With r2SCAN, we obtain for Cr2B (C2/m) an ε2^inter(3 eV) of 23 and an ε2^inter(5 eV) of 11.
With r2SCAN, we obtain for AuLa2Mg4Rh (#38) an ε2^inter(0.5 eV) of 73, an ε2^inter(0.75 eV) of 42, an ε2^inter(1 eV) of 31, an ε2^inter(1.25 eV) of 25, an ε2^inter(1.5 eV) of 21 and an ε2^inter(2 eV) of 21.
Calculations on GaNb2Pt9 (#123) with r2SCAN yield an ε2^inter(3 eV) of 28 and an ε2^inter(5 eV) of 8.0.
With r2SCAN, we obtain for AsSeTi (#71) an ε2^inter(3 eV) of 24 and an ε2^inter(5 eV) of 10.
With r2SCAN, we obtain for PbPd2Pr2 (#127) an ε2^inter(0.5 eV) of 75, an ε2^inter(0.75 eV) of 38, an ε2^inter(1 eV) of 31, an ε2^inter(1.25 eV) of 21, an ε2^inter(1.5 eV) of 21 and an ε2^inter(2 eV) of 15.
With r2SCAN, we obtain for Ca2Zn4Al3 (Cmce) an ε2^inter(0.5 eV) of 125, an ε2^inter(0.75 eV) of 79, an ε2^inter(1 eV) of 56, an ε2^inter(1.25 eV) of 44, an ε2^inter(1.5 eV) of 30 and an ε2^inter(2 eV) of 20.
Calculations on AgAu3Sn2 (#63) with r2SCAN yield an ε2^inter(3 eV) of 8.3 and an ε2^inter(5 eV) of 4.1.
Calculations on AuIn3Mg4 (#123) with r2SCAN yield an ε2^inter(0.5 eV) of 44, an ε2^inter(0.75 eV) of 26, an ε2^inter(1 eV) of 51, an ε2^inter(1.25 eV) of 39, an ε2^inter(1.5 eV) of 20 and an ε2^inter(2 eV) of 15.
Calculations on InMg5Pt (#123) with r2SCAN yield an ε2^inter(0.5 eV) of 55, an ε2^inter(0.75 eV) of 51, an ε2^inter(1 eV) of 32, an ε2^inter(1.25 eV) of 27, an ε2^inter(1.5 eV) of 27 and an ε2^inter(2 eV) of 21.
With r2SCAN, we obtain for RuTa8W2 (#12) an ε2^inter(0.5 eV) of 79, an ε2^inter(0.75 eV) of 49, an ε2^inter(1 eV) of 41, an ε2^inter(1.25 eV) of 36, an ε2^inter(1.5 eV) of 30 and an ε2^inter(2 eV) of 26.
Calculations on tungsten mononitride (#221) with r2SCAN yield an ε2^inter(3 eV) of 25 and an ε2^inter(5 eV) of 11.
With r2SCAN, we obtain for Ag7Pt3 (#38) an ε2^inter(3 eV) of 9.9 and an ε2^inter(5 eV) of 4.4.
Calculations on Y6SbP3Se2 (C2/m) with r2SCAN yield an ε2^inter(3 eV) of 8.0 and an ε2^inter(5 eV) of 8.3.
Calculations on Cu2Pd3Y2 (#12) with r2SCAN yield an ε2^inter(0.5 eV) of 83, an ε2^inter(0.75 eV) of 60, an ε2^inter(1 eV) of 42, an ε2^inter(1.25 eV) of 31, an ε2^inter(1.5 eV) of 20 and an ε2^inter(2 eV) of 13.
Calculations on Nb3W5 (Im-3m) with r2SCAN yield an ε2^inter(3 eV) of 20 and an ε2^inter(5 eV) of 23.
With r2SCAN, we obtain for Cr2IrNi (#123) an ε2^inter(3 eV) of 28 and an ε2^inter(5 eV) of 7.2.
Calculations on B2CLu (#55) with r2SCAN yield an ε2^inter(3 eV) of 5.5 and an ε2^inter(5 eV) of 7.4.
Calculations on BiZn5 (#191) with r2SCAN yield an ε2^inter(3 eV) of 9.4 and an ε2^inter(5 eV) of 2.0.
With r2SCAN, we obtain for Sc5Ni4Ru (P4/mmm) an ε2^inter(0.5 eV) of 60, an ε2^inter(0.75 eV) of 41, an ε2^inter(1 eV) of 24, an ε2^inter(1.25 eV) of 13, an ε2^inter(1.5 eV) of 9.5 and an ε2^inter(2 eV) of 7.9.
Calculations on AuCa2 (#62) with r2SCAN yield an ε2^inter(0.5 eV) of 64, an ε2^inter(0.75 eV) of 37, an ε2^inter(1 eV) of 26, an ε2^inter(1.25 eV) of 24, an ε2^inter(1.5 eV) of 22 and an ε2^inter(2 eV) of 12.
Calculations on FeMgRh2 (#123) with r2SCAN yield an ε2^inter(3 eV) of 15 and an ε2^inter(5 eV) of 5.5.
Calculations on Sc3Ru5Si2 (P4/mbm) with r2SCAN yield an ε2^inter(0.5 eV) of 70, an ε2^inter(0.75 eV) of 29, an ε2^inter(1 eV) of 21, an ε2^inter(1.25 eV) of 25, an ε2^inter(1.5 eV) of 16 and an ε2^inter(2 eV) of 13.
Calculations on BaCaInGa (F-43m) with r2SCAN yield an ε2^inter(0.5 eV) of 85, an ε2^inter(0.75 eV) of 28, an ε2^inter(1 eV) of 20, an ε2^inter(1.25 eV) of 17, an ε2^inter(1.5 eV) of 19 and an ε2^inter(2 eV) of 12.
With r2SCAN, we obtain for AuGaMg (#216) an ε2^inter(0.5 eV) of 15, an ε2^inter(0.75 eV) of 17, an ε2^inter(1 eV) of 39, an ε2^inter(1.25 eV) of 32, an ε2^inter(1.5 eV) of 17 and an ε2^inter(2 eV) of 5.4.